First-principles data

Calculations on rhombohedral La2CF [R-3m] with optB88-vdW yield an average volume per atom of 19.9 Å³ per atom.
With HSE06@PBE, we obtain for NaLiTaNbO6 [R3] (2 + 2 superlattice) a calculated VBM–CBM gap of 5.18 eV.
Calculations on a 2D form of HgGeSe2 with hybrid DFT (HSE06) yield a calculated minimum direct band gap of 0.617 eV.
With WC, we obtain for a sheet of SnBiSbTe4 an electron affinity (EA) of 4.41 eV.
With PBE+D3(BJ), we obtain for a 2D form of PtSSe (180°-twisted bilayer, Se-on-Se stacking) a binding energy per unit area between the two layers of 0.510 J/m^2.
Calculations on a sheet of GaS (two layers, parallel, S over Ga) with PBE+D3(BJ) yield a length of lattice vector a of 3.587 Å, an average nearest-neighbor distance of 2.342 Å, a thickness between the outermost atoms of 12.34 Å and a center-to-center interlayer distance of 7.702 Å.
With PBE+rVV10L, we obtain for a sheet of PtSe2 (remark: doubtful: it includes the strain energy of another functional's geometry) a ΔEf of -0.30 eV atom⁻¹.
With DFT (PBE), we obtain for tetragonal NiAuMgZn intermetallic [P4/mmm] ((1+1) SL) an average volume per atom of 15.2 Å³ per atom.
With PBE+D3(BJ), we obtain for a 2D form of WSSe (bilayer, one layer rotated by 180°, S directly above W) (remark: doubtful) an ionisation energy of 4.32 eV.
Calculations on tetragonal cesium sodium sulfide (CsNaS) [P4/nmm] with GW (G₀W₀@LDA) yield a calculated VBM–CBM gap of 3.54 eV.
Calculations on tetragonal platinum antimonide (Pt3Sb) [I4/mmm] with DFT (PBE) yield a ΔEf of -0.19 eV atom⁻¹.
Calculations on GaAlSe3 [Cc] with PET-OMat-S (machine-learned potential) yield a ΔEf of -0.71 eV atom⁻¹.